DFT results

At the HSE level, an interstitial O2 molecule in amorphous In-Ga-Zn oxide (In:Ga:Zn = 1:1:4) (adjacent to a void, where the 0 charge state is a spin-triplet O2 molecule with one O coordinated to Zn at 2.44 Å and the other to no cation) (remark: a learned potential made the glass; not checked against measurements, and a related check on crystals missed; one site in one model) shows a U_eff of 0.73 eV.

According to HISS, N on O's site in amorphous Ga-Zn oxide (Ga:Zn = 5:1) (at an O site originally bonded to Ga at 1.83 Å, Ga at 1.86 Å, Ga at 1.93 Å) (remark: a learned potential made the glass; not checked against measurements, and a related check on crystals missed; a single hole may be bound too weakly; one site in one model; includes a lasting rearrangement of the glass) has a U_eff of 0.71 eV.

At the r²SCAN level, N on O's site in amorphous Ga2O3 (at an O site originally bonded to Ga at 1.81 Å, Ga at 1.87 Å, Ga at 1.92 Å) (remark: a learned potential made the glass; not checked against measurements, and a related check on crystals missed; a single hole may be bound too weakly; one site in one model) shows a U_eff of 0.13 eV.

According to HSE06 (relaxed in HSE06), an interstitial O2 molecule in amorphous In-Ga-Zn oxide (In:Ga:Zn = 1:3:2) (at a void-edge site hosting molecular O2 (S = 1) at q = 0, neither O coordinated to a metal) (remark: a learned potential made the glass; not checked against measurements, and a related check on crystals missed; one site in one model) has a U_eff of -0.01 eV.

At the HISS level, V_O defect in the interface region of a-HfO2 on a-InGaZn4O7 (2.0 Å from interface 2 in a-InGaZn4O7, coordinated by 1 Ga, 1 In and 2 Zn) (remark: one site in one model; the defect moves or rebonds away from this site; includes a wider rearrangement of the stack; not converged with the cell's size; a lower structure may be missing; the same calculation in HSE06 missed its lab check) shows an effective correlation energy U (negative for negative-U behavior), charge state +1 of -2.12 eV.

At the DD-PBE0 level, N on O's site in amorphous In-Ga oxide (In:Ga = 2:1) (mean over sites) (remark: a learned potential made the glass; not checked against measurements, and a related check on crystals missed; a single hole may be bound too weakly) shows a U_eff of -0.03 eV.

According to DD-PBE0, nitrogen substituting for oxygen in amorphous InGaZnO4 with a low density of 5.24 g/cm³ (4-fold O site, pre-defect distances 1.99/2.00 Å to Zn and 2.05/2.16 Å to In) (remark: a learned potential made the glass; not checked against measurements, and a related check on crystals missed; a single hole may be bound too weakly; one site in one model) has a U_eff of -0.36 eV.

According to HISS, a substitutional nitrogen impurity (N_O) in amorphous In-Ga-Zn-O of composition In:Ga:Zn = 10:1:1 (fourfold O site in the pristine host, with Zn at 1.97 Å, In at 2.13 and 2.21 Å, and Ga at 2.15 Å) (remark: a learned potential made the glass; not checked against measurements, and a related check on crystals missed; a single hole may be bound too weakly; one site in one model) has a U_eff of 0.69 eV.

At the TASK level, V_O defect in the interface region of a-Al2O3 on a-SiO2 (z = 1.2 Å into a-Al2O3 (z = 0 at interface 2), bonding neighbors: 2 Al) (remark: one site in one model; includes a wider rearrangement of the stack; not converged with the cell's size; a lower structure may be missing; the same calculation in HSE06 missed its lab check) shows an effective correlation energy U (negative for negative-U behavior), charge state +1 of -0.42 eV.

At the HISS level, an interstitial O2 molecule in amorphous In-Ga-Zn oxide (In:Ga:Zn = 2:1:3) (adjacent to a void, where the 0 charge state is a spin-triplet O2 molecule with one O coordinated to In at 2.63 Å and the other to no cation) (remark: a learned potential made the glass; not checked against measurements, and a related check on crystals missed; one site in one model) shows a U_eff of -0.10 eV.

According to r²SCAN, an O-O dimer formed by self-trapped holes (peroxide, defect charge +2) in an amorphous oxide with cation ratio In:Ga:Zn = 2:1:2 (on atoms within a few Å of an O site at the top of the valence band, originally bonded to Zn at 1.91 Å, Zn at 1.95 Å, In at 2.04 Å, Zn at 2.22 Å) (remark: a learned potential made the glass; not checked against measurements, and a related check on crystals missed; a single hole may be bound too weakly; one site in one model; the holes would rather be in the valence band) has a U_eff of 0.28 eV.

According to HSE, V_O defect in the interface region of a-Al2O3 on a-In3GaZn2O8 (z = 1.2 Å into a-Al2O3 (z = 0 at interface 1), bonding neighbors: 3 Al) (remark: one site in one model; not converged with the cell's size; a lower structure may be missing; this method missed its lab check) has an effective correlation energy U (negative for negative-U behavior), charge state +1 of -2.62 eV.

According to DD-PBE0, a substitutional nitrogen impurity (N_O) in amorphous In-Ga-Zn-O of composition In:Ga:Zn = 5:1:3 (original O-site coordination: 1 Zn + 3 In at 2.10, 2.10, 2.12 and 2.33 Å, respectively) (remark: a learned potential made the glass; not checked against measurements, and a related check on crystals missed; a single hole may be bound too weakly; one site in one model) has a U_eff of -0.03 eV.

According to TASK, an O vacancy near the interface of HfO2/SiO2 on the (110) surface of Si (1.0 Å into the amorphous SiO2 from interface 2, the first interface of SiO2 with HfO2, at a site bonded to 2 Hf + 1 Si) (remark: one site in one model; includes a wider rearrangement of the stack; the same calculation in HSE06 missed its lab check) has an effective correlation energy U (negative for negative-U behavior), charge state +1 of -0.97 eV.

According to HSE06 (relaxed in HSE06), an O-O dimer formed by self-trapped holes (peroxide, defect charge +2) in an amorphous oxide with cation ratio In:Ga:Zn = 3:1:2 (on atoms within a few Å of an O site at the top of the valence band, originally bonded to Ga at 1.86 Å, Zn at 1.98 Å, Zn at 2.16 Å, In at 2.21 Å) (remark: a learned potential made the glass; not checked against measurements, and a related check on crystals missed; one site in one model) has a U_eff of -0.37 eV.

According to r²SCAN, a peroxo defect of charge +2 arising from hole self-trapping in noncrystalline In-Zn oxide (In:Zn molar ratio 1:3) (on atoms within a few Å of an O site at the top of the valence band, originally bonded to Zn at 1.96 Å, Zn at 2.03 Å, In at 2.17 Å, In at 2.18 Å) (remark: a learned potential made the glass; not checked against measurements, and a related check on crystals missed; a single hole may be bound too weakly; one site in one model; a lower form of another sort isn't counted; the holes would rather be in the valence band) has a U_eff of -0.43 eV.